{"formula": "reaction Ir(C2H4)2(acac)(g) + 47/2 H2O2(g) → Ir(s) + 9 CO2(g) + 31 H2O(g)", "case": "acac: acetylacetonate", "xc": "ωB97M(2) with measured sublimation enthalpies", "remark": "the same calculation in ωB97M-V missed its lab check", "298 K reaction enthalpy [eV]": -78.36}
{"formula": "reaction Ta(CH3O)5(g) + 3 Al(CH3)3(g) → Al3Ta(s) + 3/2 CH3OH(g) + 7/2 CO(g) + 9 CH4(g)", "xc": "CCSD(T) with measured sublimation enthalpies and rev-vdW-DF2's formation energy of the solid", "298 K reaction enthalpy [eV]": 0.82}
{"formula": "the reaction 2 Al(CH3CH(CH2)CH3)3(g) + Ni(acac)2(g) → Ni(s) + 2 Al(CH3CH(CH2)CH3)2(acac)(g) + 2 CH3C(CH2)CH3(g) + H2(g)", "case": "acac: acetylacetonate", "xc": "CCSD(T) with measured sublimation enthalpies", "298 K reaction enthalpy [eV]": -3.23}
{"formula": "the reaction Ti(CH3CH(CH3)O)4(g) + Al(CH3CH(CH2)CH3)3(g) → TiAl(s) + 47/16 CH3C(CH2)CH3(g) + 15/4 CH3CH(CH3)OH(g) + 1/4 CH3CHCH2(g) + 1/4 CO(g)", "xc": "ωB97M-V with measured sublimation enthalpies and rev-vdW-DF2's formation energy of the solid", "remark": "this method missed its lab check", "298 K reaction enthalpy [eV]": 5.33}
{"formula": "overall reaction RhH(PF₃)₄ (g) + 2 H₂O₂ (g) → Rh (s) + 4 POF₃ (g) + 5/2 H₂ (g)", "xc": "CCSD(T) with measured sublimation enthalpies", "298 K reaction enthalpy [eV]": -7.74}
{"formula": "reaction 3 Ir(acac)(CO)2(g) + 5/2 Si2H6(g) → Ir3Si5(s) + 3 CH3C(O)CHCCH2(g) + 3/2 CO2(g) + 9/2 CO(g) + 15/2 H2(g) + 3/2 H2O(g)", "case": "acac: acetylacetonate", "xc": "ωB97M-V with measured sublimation enthalpies and rev-vdW-DF2's formation energy of the solid", "remark": "this method missed its lab check", "298 K reaction enthalpy [eV]": -0.07}
{"formula": "the reaction Ru(CH3)Cp(CO)2(g) + 3 N2H4(g) → Ru(s) + 6 HCN(g) + 2 CO(g) + 7 H2(g)", "xc": "ωB97M-V with measured sublimation enthalpies", "remark": "this method missed its lab check", "298 K reaction enthalpy [eV]": 5.42}
{"formula": "reaction 5 TaF5(g) + 37/4 SiHCl3(g) + 37/4 H2(g) → Ta5Si3(s) + 25/4 SiF4(g) + 111/4 HCl(g)", "xc": "ωB97M-V with measured sublimation enthalpies and rev-vdW-DF2's formation energy of the solid", "remark": "this method missed its lab check", "298 K reaction enthalpy [eV]": 8.62}